Relaxed structures from a DFT study of these cases:
- MoCl5 adsorbed on a full inhibitor layer of aniline (bound by aniline → C6H6N* + ½ H2; 3.9 per nm²) on bare Cu(100)
- the reaction MoCl5 → MoCl4* + Cl* at a full inhibitor layer of aniline (bound by aniline → C6H6N* + ½ H2; 3.9 per nm²) on bare Cu(100)
- the reaction [C6H6N]* + MoCl5 → Cl* + [C6H6N]MoCl4* at a full inhibitor layer of aniline (bound by aniline → C6H6N* + ½ H2; 3.9 per nm²) on bare Cu(100)
- MoCl5 adsorbed on a full inhibitor layer of aniline (bound by aniline → C6H6N* + ½ H2; 3.9 per nm²), less one molecule per cell, on bare Cu(100)

They can include metastable forms and reference structures, such as a clean host or a free molecule. Learned potentials proposed many of the starting structures, and made any amorphous part.

A slab (C24Cl5Cu64H24MoN4, net moment 1.6 μB), relaxed in r2SCAN+rVV10 with the first 32 atoms held:
122
Lattice="10.07 0 0 0 10.07 0 0 0 27.5" pbc="T T F"
Cu 1.259 1.259 6
Cu 3.776 1.259 6
Cu 6.294 1.259 6
Cu 8.811 1.259 6
Cu 1.259 3.776 6
Cu 3.776 3.776 6
Cu 6.294 3.776 6
Cu 8.811 3.776 6
Cu 1.259 6.294 6
Cu 3.776 6.294 6
Cu 6.294 6.294 6
Cu 8.811 6.294 6
Cu 1.259 8.811 6
Cu 3.776 8.811 6
Cu 6.294 8.811 6
Cu 8.811 8.811 6
Cu 0 0 7.78
Cu 2.518 0 7.78
Cu 5.035 0 7.78
Cu 7.552 0 7.78
Cu 0 2.518 7.78
Cu 2.518 2.518 7.78
Cu 5.035 2.518 7.78
Cu 7.552 2.518 7.78
Cu 0 5.035 7.78
Cu 2.518 5.035 7.78
Cu 5.035 5.035 7.78
Cu 7.552 5.035 7.78
Cu 0 7.552 7.78
Cu 2.518 7.552 7.78
Cu 5.035 7.552 7.78
Cu 7.552 7.552 7.78
Cu 1.25 1.23 9.526
Cu 8.793 1.239 9.541
Cu 1.269 3.795 9.53
Cu 3.818 1.283 9.564
Cu 6.296 1.272 9.606
Cu 3.771 3.796 9.585
Cu 6.267 3.775 9.553
Cu 8.824 3.795 9.552
Cu 1.267 6.315 9.599
Cu 3.765 6.271 9.61
Cu 6.25 6.318 9.614
Cu 8.834 6.299 9.574
Cu 1.255 8.765 9.602
Cu 3.791 8.8 9.557
Cu 6.313 8.806 9.642
Cu 8.798 8.804 9.566
Cu 2.507 0.027 11.249
Cu 0.007 2.494 11.209
Cu 2.5 2.46 11.222
Cu 7.555 5.021 11.24
Cu 0.007 0.019 11.281
Cu 5.035 0.047 11.291
Cu 7.596 2.548 11.266
Cu 7.544 0.065 11.424
Cu 2.468 4.972 11.373
Cu 5.045 5.034 11.394
Cu 10.036 4.96 11.385
Cu 7.532 7.5 11.381
Cu 0.029 7.563 11.396
Cu 2.529 7.609 11.405
Cu 5.074 2.511 11.47
Cu 5.065 7.61 11.47
N 1.204 5.175 12.911
N 3.751 7.4 12.95
N 8.895 7.49 12.926
N 4.79 3.833 12.954
H 3.438 0.012 13.128
H 0.865 2.502 13.129
H 9.82 9.984 13.134
H 3.811 3.729 13.22
H 7.45 4.21 13.16
H 1.266 6.156 13.183
H 3.811 6.421 13.227
C 8.718 9.884 13.245
H 8.745 6.627 13.444
C 8.259 8.558 13.527
H 8.441 1.92 13.677
C 8.023 0.925 13.795
C 0.947 3.03 14.09
C 5.533 4.018 14.136
C 6.914 4.243 14.119
C 1.148 4.416 14.096
C 3.645 8.171 14.122
C 3.46 9.556 14.093
C 7.171 8.396 14.404
C 6.92 0.731 14.603
H 6.851 7.391 14.666
C 6.539 9.497 14.943
H 6.415 1.581 15.046
H 0.637 1.245 15.247
H 3.238 1.301 15.201
C 3.356 0.226 15.261
C 0.835 2.312 15.272
C 7.63 4.45 15.291
H 8.703 4.606 15.252
C 1.269 5.053 15.339
H 3.82 3.807 15.426
C 4.892 3.988 15.384
H 1.395 6.131 15.377
H 3.905 6.48 15.429
C 3.728 7.551 15.378
H 5.746 9.349 15.66
Cl 0.108 8.627 16.165
C 0.973 2.954 16.498
C 1.201 4.326 16.52
C 6.978 4.438 16.521
C 3.599 8.288 16.546
C 3.412 9.667 16.499
C 5.608 4.198 16.555
H 3.324 0.172 17.412
H 0.871 2.393 17.417
H 7.538 4.607 17.432
H 5.087 4.172 17.505
H 1.29 4.85 17.462
H 3.654 7.78 17.502
Cl 8.371 0.893 17.585
Mo 8.984 8.745 18.103
Cl 6.804 8.151 18.171
Cl 9.569 6.512 18.567
Cl 10.058 9.445 19.939

A slab (C24Cl5Cu64H24MoN4, net moment 1.7 μB), relaxed in r2SCAN+rVV10 with the first 32 atoms held:
122
Lattice="10.07 0 0 0 10.07 0 0 0 27.5" pbc="T T F"
Cu 1.259 1.259 6
Cu 3.776 1.259 6
Cu 6.294 1.259 6
Cu 8.811 1.259 6
Cu 1.259 3.776 6
Cu 3.776 3.776 6
Cu 6.294 3.776 6
Cu 8.811 3.776 6
Cu 1.259 6.294 6
Cu 3.776 6.294 6
Cu 6.294 6.294 6
Cu 8.811 6.294 6
Cu 1.259 8.811 6
Cu 3.776 8.811 6
Cu 6.294 8.811 6
Cu 8.811 8.811 6
Cu 0 0 7.78
Cu 2.518 0 7.78
Cu 5.035 0 7.78
Cu 7.552 0 7.78
Cu 0 2.518 7.78
Cu 2.518 2.518 7.78
Cu 5.035 2.518 7.78
Cu 7.552 2.518 7.78
Cu 0 5.035 7.78
Cu 2.518 5.035 7.78
Cu 5.035 5.035 7.78
Cu 7.552 5.035 7.78
Cu 0 7.552 7.78
Cu 2.518 7.552 7.78
Cu 5.035 7.552 7.78
Cu 7.552 7.552 7.78
Cu 1.247 1.233 9.527
Cu 8.788 1.238 9.544
Cu 1.265 3.794 9.531
Cu 3.814 1.282 9.562
Cu 6.296 1.269 9.617
Cu 3.768 3.799 9.582
Cu 6.264 3.772 9.555
Cu 8.821 3.788 9.554
Cu 1.27 6.316 9.595
Cu 3.768 6.275 9.609
Cu 6.252 6.317 9.612
Cu 8.836 6.295 9.57
Cu 1.262 8.77 9.6
Cu 3.795 8.803 9.56
Cu 6.316 8.807 9.646
Cu 8.8 8.805 9.565
Cu 0.005 2.491 11.222
Cu 2.491 2.461 11.221
Cu 7.554 5.01 11.238
Cu 0.006 0.027 11.279
Cu 2.503 0.032 11.254
Cu 5.036 0.05 11.298
Cu 7.591 2.544 11.278
Cu 7.551 0.055 11.44
Cu 10.027 4.95 11.381
Cu 2.465 4.98 11.36
Cu 5.054 5.041 11.393
Cu 7.538 7.485 11.374
Cu 0.043 7.572 11.376
Cu 2.545 7.623 11.408
Cu 5.055 2.518 11.462
Cu 5.077 7.608 11.47
N 4.716 3.844 12.935
N 1.212 5.224 12.888
N 8.903 7.477 12.892
N 3.772 7.396 12.952
H 3.555 0.011 13.133
H 1.246 6.217 13.112
H 9.847 9.96 13.117
H 3.725 3.765 13.161
H 3.811 6.416 13.224
H 1.13 2.542 13.266
H 7.359 4.2 13.253
C 8.748 9.868 13.267
H 8.773 6.613 13.415
C 8.288 8.54 13.526
H 8.529 1.887 13.792
C 8.112 0.892 13.911
C 1.117 4.533 14.11
C 3.706 8.166 14.128
C 3.573 9.558 14.099
C 1.066 3.136 14.186
C 5.42 3.906 14.153
C 6.805 4.096 14.195
C 7.227 8.355 14.427
H 6.895 7.347 14.65
C 7.059 0.678 14.778
C 6.654 9.437 15.06
H 3.419 1.309 15.206
C 3.504 0.232 15.266
H 6.59 1.514 15.282
C 1.055 5.265 15.305
H 1.077 6.349 15.266
C 0.939 2.495 15.414
H 3.654 3.65 15.363
C 4.735 3.768 15.369
C 7.493 4.112 15.398
H 8.567 4.255 15.406
H 3.89 6.462 15.435
C 3.767 7.541 15.383
H 0.89 1.413 15.459
H 5.887 9.265 15.802
Cl 0.315 8.861 15.942
C 0.947 4.621 16.529
C 3.55 9.671 16.505
C 0.881 3.232 16.593
C 5.426 3.78 16.574
C 6.808 3.936 16.598
C 3.684 8.286 16.552
Cl 8.161 6.89 17.254
H 3.474 0.176 17.419
H 0.884 5.214 17.434
H 0.778 2.72 17.54
H 4.876 3.661 17.5
H 7.347 3.95 17.536
H 3.727 7.779 17.509
Mo 9.493 8.689 18.023
Cl 7.642 9.868 18.525
Cl 0.803 0.375 18.765
Cl 0.392 7.302 19.508

A slab (C24Cl5Cu64H24MoN4, net moment 2.6 μB), relaxed in r2SCAN+rVV10 with the first 32 atoms held:
122
Lattice="10.07 0 0 0 10.07 0 0 0 27.5" pbc="T T F"
Cu 1.259 1.259 6
Cu 3.776 1.259 6
Cu 6.294 1.259 6
Cu 8.811 1.259 6
Cu 1.259 3.776 6
Cu 3.776 3.776 6
Cu 6.294 3.776 6
Cu 8.811 3.776 6
Cu 1.259 6.294 6
Cu 3.776 6.294 6
Cu 6.294 6.294 6
Cu 8.811 6.294 6
Cu 1.259 8.811 6
Cu 3.776 8.811 6
Cu 6.294 8.811 6
Cu 8.811 8.811 6
Cu 0 0 7.78
Cu 2.518 0 7.78
Cu 5.035 0 7.78
Cu 7.552 0 7.78
Cu 0 2.518 7.78
Cu 2.518 2.518 7.78
Cu 5.035 2.518 7.78
Cu 7.552 2.518 7.78
Cu 0 5.035 7.78
Cu 2.518 5.035 7.78
Cu 5.035 5.035 7.78
Cu 7.552 5.035 7.78
Cu 0 7.552 7.78
Cu 2.518 7.552 7.78
Cu 5.035 7.552 7.78
Cu 7.552 7.552 7.78
Cu 8.843 1.244 9.542
Cu 1.293 1.258 9.573
Cu 3.785 1.299 9.62
Cu 6.285 1.301 9.582
Cu 1.298 3.755 9.601
Cu 3.772 3.768 9.606
Cu 6.301 3.776 9.566
Cu 8.871 3.789 9.577
Cu 1.204 6.282 9.558
Cu 3.792 6.278 9.565
Cu 6.287 6.316 9.6
Cu 8.795 6.295 9.587
Cu 1.208 8.797 9.557
Cu 3.772 8.828 9.55
Cu 6.287 8.777 9.588
Cu 8.768 8.8 9.565
Cu 7.547 0.012 11.237
Cu 7.601 4.997 11.235
Cu 2.479 7.548 11.199
Cu 10.067 0.012 11.309
Cu 5.082 0.073 11.288
Cu 0.039 2.497 11.308
Cu 7.6 2.485 11.306
Cu 9.881 7.603 11.35
Cu 2.593 10.026 11.333
Cu 2.531 2.451 11.448
Cu 2.574 5.039 11.352
Cu 5.082 5.076 11.354
Cu 4.895 7.627 11.384
Cu 5.127 2.562 11.498
Cu 0.066 4.956 11.453
Cu 7.342 7.544 11.621
H 1.253 6.645 12.631
N 1.416 5.649 12.83
N 4.876 3.955 12.945
N 8.754 7.23 12.987
N 5.679 7.458 13.109
H 3.895 3.895 13.203
H 7.522 4.305 13.217
H 8.951 6.253 13.197
Cl 1.288 9.371 13.191
H 4.668 9.962 13.256
Cl 9.25 2.204 13.374
H 5.887 6.509 13.417
H 7.868 9.713 13.381
Cl 2.446 2.15 13.785
H 3.117 7.393 13.832
C 5.59 4.111 14.143
C 6.972 4.3 14.165
C 1.873 5.677 14.181
C 8.835 7.954 14.161
C 5.625 8.27 14.223
C 8.377 9.268 14.238
C 5.148 9.59 14.17
C 2.718 6.718 14.581
H 0.731 3.998 14.856
Mo 0.652 0.929 15.041
C 1.399 4.794 15.147
H 4.799 1.35 15.214
C 5.176 0.338 15.284
H 8.745 4.486 15.344
H 9.757 6.363 15.281
C 9.416 7.387 15.315
H 3.842 3.951 15.389
C 4.917 4.078 15.375
C 7.668 4.403 15.357
C 8.529 10.017 15.406
H 8.03 0.904 15.497
H 6.395 6.751 15.544
C 6.056 7.779 15.473
C 3.011 6.924 15.917
H 3.606 7.776 16.205
Cl 2.248 0.091 16.506
C 1.734 4.978 16.485
C 9.611 8.126 16.453
C 9.192 9.464 16.512
C 5.629 9.914 16.506
C 5.613 4.196 16.567
C 6.995 4.35 16.572
C 6.049 8.589 16.594
Cl 9.953 2.392 16.723
C 2.521 6.051 16.878
H 1.352 4.282 17.218
H 0.035 7.677 17.305
H 5.628 0.484 17.379
H 9.274 10.026 17.43
H 5.061 4.163 17.5
H 7.548 4.414 17.501
H 6.384 8.184 17.541
H 2.75 6.207 17.926

A slab (C24Cl5Cu64H24MoN4, net moment 1.8 μB), relaxed in r2SCAN+rVV10 with the first 32 atoms held:
122
Lattice="10.07 0 0 0 10.07 0 0 0 27.5" pbc="T T F"
Cu 1.259 1.259 6
Cu 3.776 1.259 6
Cu 6.294 1.259 6
Cu 8.811 1.259 6
Cu 1.259 3.776 6
Cu 3.776 3.776 6
Cu 6.294 3.776 6
Cu 8.811 3.776 6
Cu 1.259 6.294 6
Cu 3.776 6.294 6
Cu 6.294 6.294 6
Cu 8.811 6.294 6
Cu 1.259 8.811 6
Cu 3.776 8.811 6
Cu 6.294 8.811 6
Cu 8.811 8.811 6
Cu 0 0 7.78
Cu 2.518 0 7.78
Cu 5.035 0 7.78
Cu 7.552 0 7.78
Cu 0 2.518 7.78
Cu 2.518 2.518 7.78
Cu 5.035 2.518 7.78
Cu 7.552 2.518 7.78
Cu 0 5.035 7.78
Cu 2.518 5.035 7.78
Cu 5.035 5.035 7.78
Cu 7.552 5.035 7.78
Cu 0 7.552 7.78
Cu 2.518 7.552 7.78
Cu 5.035 7.552 7.78
Cu 7.552 7.552 7.78
Cu 8.802 1.252 9.506
Cu 1.266 3.785 9.545
Cu 1.258 1.236 9.55
Cu 3.783 1.27 9.561
Cu 6.278 1.279 9.569
Cu 3.779 3.785 9.559
Cu 6.294 3.762 9.566
Cu 8.835 3.795 9.556
Cu 1.262 6.337 9.604
Cu 3.789 6.289 9.633
Cu 6.271 6.283 9.584
Cu 8.843 6.326 9.614
Cu 1.238 8.811 9.632
Cu 3.764 8.79 9.58
Cu 6.299 8.787 9.573
Cu 8.801 8.781 9.598
Cu 5.01 0.009 11.226
Cu 2.488 2.484 11.247
Cu 7.598 5.017 11.227
Cu 10.055 0.051 11.301
Cu 0.016 2.519 11.255
Cu 7.572 2.541 11.296
Cu 2.538 4.968 11.338
Cu 7.505 10.035 11.281
Cu 2.494 0.04 11.404
Cu 5.058 2.496 11.409
Cu 0.007 5.006 11.383
Cu 5.055 5.009 11.394
Cu 7.538 7.532 11.434
Cu 2.539 7.616 11.361
Cu 5.043 7.552 11.457
Cu 10.036 7.657 11.504
N 4.784 3.779 12.924
N 1.305 5.102 12.878
Cl 8.448 1.159 12.991
N 6.298 7.384 12.994
H 3.793 3.67 13.133
H 1.557 6.062 13.095
H 5.316 9.879 13.2
H 6.373 6.427 13.332
H 7.365 4.478 13.395
N 9.683 7.348 13.412
H 9.592 3.278 13.517
H 9.369 6.388 13.544
Cl 2.791 0.886 13.636
Cl 3.111 7.676 13.607
H 0.379 9.821 13.729
C 1.196 4.449 14.12
C 6.386 8.238 14.101
C 5.871 9.537 14.079
C 5.446 3.844 14.158
C 0.195 3.507 14.335
C 6.771 4.262 14.291
C 10.055 7.87 14.558
C 0.45 9.23 14.631
C 6.044 0.34 15.141
H 5.652 1.345 15.07
H 2.784 5.554 15.076
H 3.758 3.088 15.24
C 1.994 4.827 15.21
C 4.754 3.498 15.328
C 6.986 7.815 15.295
H 7.325 6.791 15.374
Mo 2.666 9.23 15.444
C 7.339 4.403 15.548
C 10.037 2.974 15.594
H 8.359 4.74 15.627
H 9.199 2.3 15.731
H 9.764 6.08 15.763
C 10.067 7.117 15.785
H 0.653 0.88 15.945
C 0.597 9.874 15.876
C 6.689 9.991 16.296
C 7.133 8.676 16.371
C 1.762 4.296 16.47
C 5.327 3.639 16.579
C 0.747 3.369 16.677
C 6.627 4.113 16.703
Cl 3.765 7.641 16.747
Cl 3.304 0.858 16.926
C 0.481 7.67 16.926
C 0.849 9.05 16.989
H 6.794 0.597 17.136
H 2.39 4.618 17.293
H 7.599 8.309 17.279
H 4.754 3.357 17.454
H 0.565 2.962 17.664
H 7.085 4.242 17.676
H 0.605 7.058 17.812
H 1.122 9.492 17.936

A slab (C24Cl5Cu64H24MoN4, net moment 2.2 μB), relaxed in r2SCAN+rVV10 with the first 32 atoms held:
122
Lattice="10.07 0 0 0 10.07 0 0 0 27.5" pbc="T T F"
Cu 1.259 1.259 6
Cu 3.776 1.259 6
Cu 6.294 1.259 6
Cu 8.811 1.259 6
Cu 1.259 3.776 6
Cu 3.776 3.776 6
Cu 6.294 3.776 6
Cu 8.811 3.776 6
Cu 1.259 6.294 6
Cu 3.776 6.294 6
Cu 6.294 6.294 6
Cu 8.811 6.294 6
Cu 1.259 8.811 6
Cu 3.776 8.811 6
Cu 6.294 8.811 6
Cu 8.811 8.811 6
Cu 0 0 7.78
Cu 2.518 0 7.78
Cu 5.035 0 7.78
Cu 7.552 0 7.78
Cu 0 2.518 7.78
Cu 2.518 2.518 7.78
Cu 5.035 2.518 7.78
Cu 7.552 2.518 7.78
Cu 0 5.035 7.78
Cu 2.518 5.035 7.78
Cu 5.035 5.035 7.78
Cu 7.552 5.035 7.78
Cu 0 7.552 7.78
Cu 2.518 7.552 7.78
Cu 5.035 7.552 7.78
Cu 7.552 7.552 7.78
Cu 1.234 1.235 9.507
Cu 3.804 1.29 9.545
Cu 6.293 3.796 9.543
Cu 3.773 8.797 9.549
Cu 8.788 1.208 9.599
Cu 6.308 1.269 9.589
Cu 1.261 3.788 9.562
Cu 3.76 3.792 9.584
Cu 8.853 3.798 9.579
Cu 1.264 6.291 9.596
Cu 3.772 6.261 9.597
Cu 6.269 6.31 9.599
Cu 8.835 6.297 9.589
Cu 1.252 8.784 9.578
Cu 6.312 8.813 9.603
Cu 8.78 8.828 9.61
Cu 2.531 0.009 11.25
Cu 5.032 0.027 11.218
Cu 2.549 2.507 11.238
Cu 7.581 2.565 11.232
Cu 10.024 2.487 11.286
Cu 5.073 5.014 11.344
Cu 7.605 5.058 11.305
Cu 10.051 7.523 11.327
Cu 7.535 7.584 11.341
Cu 5.084 2.486 11.426
Cu 2.486 4.991 11.414
Cu 2.524 7.588 11.353
Cu 5.043 7.593 11.418
Cu 10.02 10.017 11.371
Cu 10.061 4.949 11.488
Cu 7.488 0.13 11.642
Cl 1.279 1.42 12.859
N 4.958 3.776 12.914
N 3.757 7.382 12.904
N 1.336 5.189 13.034
H 4.105 10.049 13.04
H 7.55 3.035 13.11
H 1.13 6.185 13.111
H 3.729 6.414 13.212
H 4.012 3.889 13.265
Cl 7.122 7.048 13.514
Cl 0.059 8.444 13.455
N 7.19 0.07 13.733
H 6.178 9.994 13.789
C 7.203 3.732 13.881
C 5.845 4.062 13.958
C 3.564 8.2 14.021
C 3.74 9.581 13.966
H 2.693 3.049 14.066
H 9.672 0.691 14.376
C 1.424 4.753 14.375
C 2.196 3.668 14.798
H 9.141 3.865 14.758
C 7.572 0.844 14.851
H 3.562 1.391 14.934
C 8.1 4.141 14.852
C 3.427 0.323 15.043
Mo 8.08 8.632 14.973
C 8.95 0.939 15.138
C 5.405 4.726 15.111
H 0.176 6.347 15.09
H 4.356 4.97 15.21
C 3.132 7.658 15.239
H 3.008 6.588 15.324
C 0.785 5.502 15.378
H 5.593 1.25 15.604
C 6.651 1.341 15.804
C 7.655 4.836 15.967
C 6.294 5.089 16.107
C 2.365 3.384 16.15
C 2.959 9.848 16.229
Cl 6.215 8.406 16.343
C 2.826 8.465 16.317
C 9.387 1.483 16.354
H 3.013 2.57 16.447
H 0.38 1.544 16.542
H 8.352 5.148 16.733
C 0.947 5.216 16.721
Cl 9.45 8.228 16.822
C 7.101 1.871 16.987
H 5.926 5.612 16.98
H 2.713 0.407 17.076
C 1.752 4.155 17.124
H 2.47 8.009 17.233
C 8.473 1.93 17.278
H 0.455 5.846 17.452
H 6.381 2.238 17.708
H 8.808 2.347 18.219
H 1.902 3.939 18.175

A slab (C18Cl5Cu64H18MoN3, net moment 2.2 μB), relaxed in r2SCAN+rVV10 with the first 32 atoms held:
109
Lattice="10.07 0 0 0 10.07 0 0 0 25" pbc="T T F"
Cu 1.259 1.259 6
Cu 3.776 1.259 6
Cu 6.294 1.259 6
Cu 8.811 1.259 6
Cu 1.259 3.776 6
Cu 3.776 3.776 6
Cu 6.294 3.776 6
Cu 8.811 3.776 6
Cu 1.259 6.294 6
Cu 3.776 6.294 6
Cu 6.294 6.294 6
Cu 8.811 6.294 6
Cu 1.259 8.811 6
Cu 3.776 8.811 6
Cu 6.294 8.811 6
Cu 8.811 8.811 6
Cu 0 0 7.78
Cu 2.518 0 7.78
Cu 5.035 0 7.78
Cu 7.552 0 7.78
Cu 0 2.518 7.78
Cu 2.518 2.518 7.78
Cu 5.035 2.518 7.78
Cu 7.552 2.518 7.78
Cu 0 5.035 7.78
Cu 2.518 5.035 7.78
Cu 5.035 5.035 7.78
Cu 7.552 5.035 7.78
Cu 0 7.552 7.78
Cu 2.518 7.552 7.78
Cu 5.035 7.552 7.78
Cu 7.552 7.552 7.78
Cu 8.789 1.236 9.54
Cu 1.265 3.788 9.527
Cu 1.247 1.212 9.551
Cu 3.798 1.256 9.585
Cu 6.266 1.27 9.609
Cu 3.779 3.803 9.56
Cu 6.282 3.783 9.552
Cu 8.83 3.787 9.563
Cu 1.278 6.306 9.589
Cu 3.783 6.288 9.616
Cu 6.276 6.308 9.6
Cu 8.845 6.279 9.565
Cu 1.25 8.796 9.606
Cu 3.787 8.832 9.577
Cu 6.289 8.823 9.627
Cu 8.791 8.8 9.575
Cu 0.004 2.468 11.225
Cu 2.492 2.49 11.201
Cu 7.578 2.533 11.267
Cu 2.529 5.007 11.349
Cu 7.582 5.021 11.257
Cu 0.031 7.56 11.316
Cu 2.457 0.024 11.369
Cu 7.501 0.015 11.357
Cu 10.035 -0.001 11.354
Cu 5.026 0.073 11.431
Cu 5.035 2.574 11.395
Cu 0.016 4.915 11.409
Cu 5.089 5.084 11.425
Cu 7.532 7.517 11.356
Cu 2.568 7.593 11.377
Cu 5.042 7.571 11.402
N 4.786 3.829 12.93
N 1.36 5.05 12.918
H 7.47 3.75 13.104
H 1.354 2.366 13.237
H 3.806 3.88 13.203
H 1.264 6.026 13.171
Cl 8.929 6.908 13.247
Cl 8.618 0.26 13.362
C 3.782 0.387 13.515
C 3.988 7.642 13.513
C 2.721 8.267 13.484
C 2.607 9.679 13.473
C 5.062 9.866 13.573
H 1.646 0.045 13.721
H 3.705 1.457 13.665
C 5.171 8.441 13.721
H 4.041 6.587 13.769
H 1.833 7.71 13.763
H 5.901 0.408 13.887
C 6.949 3.631 14.065
C 5.552 3.684 14.102
C 1.285 4.331 14.124
C 1.3 2.933 14.174
N 6.294 7.872 14.182
H 6.191 6.862 14.277
Mo 8.046 8.471 15.089
H 8.776 3.423 15.156
C 7.696 3.457 15.217
C 4.919 3.574 15.35
C 1.165 5.032 15.335
H 1.114 6.117 15.328
H 1.17 1.178 15.412
C 1.197 2.26 15.386
H 3.835 3.62 15.406
Cl 0.236 8.76 15.749
C 7.057 3.339 16.446
Cl 7.038 10.014 16.44
C 5.671 3.405 16.504
C 1.068 4.358 16.542
Cl 7.782 6.67 16.519
C 1.087 2.967 16.578
H 7.64 3.206 17.348
H 0.994 2.434 17.516
H 5.162 3.321 17.457
H 0.958 4.931 17.455

A slab (C18Cl5Cu64H18MoN3, net moment 2.4 μB), relaxed in r2SCAN+rVV10 with the first 32 atoms held:
109
Lattice="10.07 0 0 0 10.07 0 0 0 25" pbc="T T F"
Cu 1.259 1.259 6
Cu 3.776 1.259 6
Cu 6.294 1.259 6
Cu 8.811 1.259 6
Cu 1.259 3.776 6
Cu 3.776 3.776 6
Cu 6.294 3.776 6
Cu 8.811 3.776 6
Cu 1.259 6.294 6
Cu 3.776 6.294 6
Cu 6.294 6.294 6
Cu 8.811 6.294 6
Cu 1.259 8.811 6
Cu 3.776 8.811 6
Cu 6.294 8.811 6
Cu 8.811 8.811 6
Cu 0 0 7.78
Cu 2.518 0 7.78
Cu 5.035 0 7.78
Cu 7.552 0 7.78
Cu 0 2.518 7.78
Cu 2.518 2.518 7.78
Cu 5.035 2.518 7.78
Cu 7.552 2.518 7.78
Cu 0 5.035 7.78
Cu 2.518 5.035 7.78
Cu 5.035 5.035 7.78
Cu 7.552 5.035 7.78
Cu 0 7.552 7.78
Cu 2.518 7.552 7.78
Cu 5.035 7.552 7.78
Cu 7.552 7.552 7.78
Cu 1.255 1.235 9.549
Cu 6.282 3.79 9.538
Cu 6.269 1.248 9.58
Cu 8.79 1.213 9.553
Cu 3.791 1.28 9.569
Cu 1.246 3.784 9.56
Cu 3.763 3.815 9.563
Cu 8.844 3.783 9.577
Cu 1.264 6.317 9.587
Cu 3.781 6.302 9.606
Cu 6.297 6.289 9.611
Cu 8.836 6.261 9.588
Cu 1.257 8.807 9.598
Cu 3.794 8.819 9.561
Cu 6.305 8.806 9.612
Cu 8.787 8.815 9.59
Cu 2.49 2.511 11.211
Cu 7.553 2.495 11.184
Cu 4.997 0.071 11.334
Cu 10.05 2.473 11.308
Cu 7.589 4.996 11.336
Cu 0.008 7.566 11.322
Cu 0.012 10.047 11.326
Cu 2.519 0.024 11.357
Cu 5.049 2.558 11.384
Cu 0.02 4.937 11.437
Cu 2.521 5.063 11.366
Cu 5.038 5.052 11.376
Cu 5.062 7.539 11.384
Cu 7.561 7.496 11.354
Cu 2.546 7.617 11.37
Cu 7.502 10.067 11.459
H 7.58 3.354 12.936
N 4.914 3.802 12.927
N 1.338 5.257 12.934
H 1.124 6.229 13.137
Cl 9.772 1.042 13.338
H 3.976 3.803 13.326
H 2.018 2.692 13.364
Cl 8.872 7.526 13.359
C 4.397 0.256 13.478
C 4.046 7.537 13.511
C 5.353 8.071 13.451
C 2.91 8.379 13.525
C 5.549 9.492 13.456
C 3.093 9.775 13.524
N 6.822 10.052 13.491
H 6.718 0.991 13.621
H 4.529 1.315 13.678
H 3.926 6.482 13.725
H 6.188 7.432 13.712
H 2.25 0.337 13.789
C 7.206 3.96 13.774
H 1.938 8 13.824
C 5.824 4.126 13.942
C 1.564 4.634 14.172
C 1.935 3.289 14.279
H 9.171 4.154 14.603
C 8.115 4.341 14.754
Mo 8.406 9.564 14.888
C 5.378 4.651 15.166
H 4.312 4.757 15.345
H 1.099 6.41 15.313
C 1.415 5.372 15.359
C 2.132 2.694 15.518
H 2.386 1.642 15.584
C 7.66 4.894 15.938
Cl 0.394 9.039 15.916
Cl 7.901 1.367 16.135
C 6.288 5.022 16.143
Cl 7.044 8.241 16.199
C 1.626 4.777 16.593
C 1.983 3.434 16.684
H 8.361 5.196 16.705
H 5.92 5.428 17.077
H 1.496 5.37 17.491
H 2.132 2.966 17.648
